Calculated properties

compound  space group  case  method  remark  result
hexagonal Al₄C₄Si  -  ε_biax = +1.5% in the (0001) plane, all other strains zero  r²SCAN  -  energy relative to the unstrained cell 7.587 meV/atom; mean in-plane stress, positive in tension 6.986 GPa
CrSi2  Fddd  +3% biaxial strain in the (001) plane  r²SCAN+rVV10  -  energy relative to the unstrained cell 21.06 meV/atom; mean in-plane stress, positive in tension 9.151 GPa
rhombohedral BGaP₂  R3m  under uniaxial strain of +3% in the [11̄00] direction  r²SCAN+D4  -  energy relative to the unstrained cell 8.170 meV/atom; uniaxial stress, positive in tension 5.520 GPa
rhombohedral AsB₂Sb  R3m  ε_biax = +2.4% in the (0001) plane, all other strains zero  r²SCAN  -  energy relative to the unstrained cell 16.76 meV/atom; mean in-plane stress, positive in tension 6.686 GPa
tetragonal AsBSi₂  I4̄2d  +0.75% (001) biaxial strain  r²SCAN  -  energy relative to the unstrained cell 1.326 meV/atom; mean in-plane stress, positive in tension 1.741 GPa
orthorhombic Ca₂CuO₃  Immm  under uniaxial strain of +1% in the [001] direction  PET-MAD-S 1.6 (machine-learned potential)  -  energy relative to the unstrained cell 0.791 meV/atom; uniaxial stress, positive in tension 2.031 GPa
10H-SZn  P6₃mc  -1.6% (0001) biaxial strain  LDA  -  energy relative to the unstrained cell 5.263 meV/atom; mean in-plane stress, positive in tension -2.866 GPa
LuMoO4Cl  P-1  +1% biaxial strain in the (001) plane  optPBE-vdW  -  energy relative to the unstrained cell 1.419 meV/atom; mean in-plane stress, positive in tension 1.481 GPa
rhombohedral CrHf₂Mn₃  R3̄m  under uniaxial strain of +0.75% in the [11̄00] direction  MACE-MPA-0 (machine-learned potential)  -  energy relative to the unstrained cell 0.463 meV/atom; uniaxial stress, positive in tension 1.381 GPa
Sr2TeBr2  R-3m  +0.75% uniaxial strain along [0001]  rev-vdW-DF2  -  energy relative to the unstrained cell 0.094 meV/atom; uniaxial stress, positive in tension 0.117 GPa
cubic ordered Mg₀.₇₅Hg₀.₂₅S  P4̄3m  under uniaxial strain of -1.5% in the [001] direction  GGA-PBEsol  -  energy relative to the unstrained cell 0.425 meV/atom; uniaxial stress, positive in tension -0.379 GPa
NbCuNi6  Cmmm  -1% biaxial strain in the (001) plane  PET-OMAD-S (machine-learned potential)  -  energy relative to the unstrained cell 2.621 meV/atom; mean in-plane stress, positive in tension -3.669 GPa
tetragonal ordered HgS₀.₂₅Se₀.₂₅Te₀.₅  I4̄2m  under uniaxial strain of +1.2% in the [110] direction  BEEF-vdW  -  energy relative to the unstrained cell 0.465 meV/atom; uniaxial stress, positive in tension 0.376 GPa
CaC2-type BaO₂  -  -4.5% (110) biaxial strain  r²SCAN  -  energy relative to the unstrained cell 43.77 meV/atom; mean in-plane stress, positive in tension -10.21 GPa
Sb3Se2  R-3m  -3.6% biaxial strain in the (0001) plane  PBEsol+SOC  doubtful  energy relative to the unstrained cell 15.61 meV/atom
rhombohedral ordered AlP₀.₂₅As₀.₂₅Sb₀.₅  R3m  under +1.2% shear between [11̄00] and [112̄0]  optB86b-vdW  -  energy relative to the unstrained cell 0.426 meV/atom; shear stress 0.442 GPa
As2Se3  R-3m  +3.6% biaxial strain in the (0001) plane  LDA  -  energy relative to the unstrained cell 19.62 meV/atom; mean in-plane stress, positive in tension 3.930 GPa
monoclinic ordered MgSnP₁.₅As₀.₅  C2  ε_biax = +2.25% in the (001) plane, all other strains zero  PET-MAD-S 1.6 (machine-learned potential)  -  energy relative to the unstrained cell 10.16 meV/atom; mean in-plane stress, positive in tension 2.696 GPa
rhombohedral Se₃Ti₂  R3̄c  +0.5% (0001) biaxial strain  HSE  -  energy relative to the unstrained cell 0.353 meV/atom; mean in-plane stress, positive in tension 0.547 GPa
orthorhombic BaCu₃O₅Sr  Amm2  -3% (001) biaxial strain  MACE-MPA-0 (machine-learned potential)  -  energy relative to the unstrained cell 12.74 meV/atom; mean in-plane stress, positive in tension -0.654 GPa
zinc-blende GaN  F4̄3m  ε_biax = -2.4% in the (001) plane, all other strains zero  GGA-PBEsol  -  energy relative to the unstrained cell 18.31 meV/atom; mean in-plane stress, positive in tension -11.12 GPa
monoclinic CdO₈Sn₃Zn  Cm  under uniaxial strain of +1% in the [010] direction  GGA-PBEsol  -  energy relative to the unstrained cell 0.909 meV/atom; uniaxial stress, positive in tension 2.231 GPa
B2NP  P3m1  +3% biaxial strain in the (10-10) plane  GFN1-xTB (tight binding)  -  energy relative to the unstrained cell 26.70 meV/atom; mean in-plane stress, positive in tension 15.05 GPa
rhombohedral AsO₆SbSc₂  R3m  ε_biax = +1.6% in the (101̄0) plane, all other strains zero  GGA-PBEsol  -  energy relative to the unstrained cell 4.199 meV/atom; mean in-plane stress, positive in tension 2.815 GPa
Nb4Mn  I4/m  +3% biaxial strain in the (001) plane  PET-MAD-S 1.6 (machine-learned potential)  -  energy relative to the unstrained cell 27.85 meV/atom; mean in-plane stress, positive in tension 8.410 GPa
trigonal GeINaO₆  P312  -1% (0001) biaxial strain  GGA-PBEsol  -  energy relative to the unstrained cell 2.479 meV/atom; mean in-plane stress, positive in tension -3.156 GPa
AcSCl  F-43m  +1% biaxial strain in the (111) plane  BLYP+SOC  -  energy relative to the unstrained cell 1.145 meV/atom; mean in-plane stress, positive in tension 0.590 GPa
tetragonal ordered Hg₀.₅Mg₀.₅Se₀.₇₅Te₀.₂₅  P4̄m2  +1.6% (100) biaxial strain  LDA  -  energy relative to the unstrained cell 3.233 meV/atom; mean in-plane stress, positive in tension 1.155 GPa
tetragonal CeFeGe₃  I4mm  under uniaxial strain of -2% in the [001] direction  GGA-PBEsol  -  energy relative to the unstrained cell 3.096 meV/atom; uniaxial stress, positive in tension -2.650 GPa
tetragonal Ba₄Ge₃O₁₀  I4/mmm  under uniaxial strain of -1.5% in the [110] direction  rigid-ion Morse (force field)  -  energy relative to the unstrained cell 2.114 meV/atom; uniaxial stress, positive in tension -3.525 GPa
rhombohedral ordered AlAs₀.₅Sb₀.₅  R3m  under uniaxial strain of -0.5% in the [112̄0] direction  PET-MAD-S 1.6 (machine-learned potential)  -  energy relative to the unstrained cell 0.147 meV/atom; uniaxial stress, positive in tension -0.394 GPa
trigonal C₂HfSi  P3m1  +1% [0001] uniaxial strain, lateral dimensions fixed  OFR2  -  energy relative to the unstrained cell 0.839 meV/atom; uniaxial stress, positive in tension 2.519 GPa